DFT results

Compound	Method	Remark	2ξ from tanh fit of the wall profile [Å]
head-to-tail 90° domain wall on (101) in tetragonal PbTiO3	r2SCAN+rVV10	this method missed its lab check	3.5